formula  system  method  remark  calculated lattice-strain component of ΔEg upon doping [eV]
Ge:Se (Fd-3m, 3.12 at.% substitutional, N_Se = 1.4×10²¹ cm⁻³)  periodic dopants in the neutral charge state, lattice vectors of the r2SCAN-relaxed undoped host  r2SCAN meta-GGA  not checked against measurements  -0.054